Calculations on Sb in solid solution in molybdenum hemicarbide (space group Pbcn, #60) (Δμ_i ≤ 0 and vacancy E_f ≥ 0 as the only bounds on the rich limits, no limits from other compounds) with optB86b-vdW on r²SCAN geometries (remark: the same calculation in r2SCAN missed its lab check; this route is in doubt) yield an equilibrium activation energy for diffusion by the Mo vacancy mechanism, relative to its most stable site (Mo-rich limit) of 4.81 eV and an equilibrium activation energy Q for diffusion via Mo vacancies in the C-rich limit, measured from its lowest-energy site of 4.53 eV.
Calculations on dissolved Hf in MoC (space group P-6m2) (rich limits set by the pure elements or spontaneous vacancies, ignoring other compounds) with DFT-r2SCAN (remark: this method missed its lab check) yield an equilibrium activation energy for diffusion by the Mo vacancy mechanism, relative to its most stable site (Mo-rich limit) of 8.54 eV and an equilibrium activation energy Q for diffusion via Mo vacancies in the C-rich limit, measured from its lowest-energy site of 8.11 eV.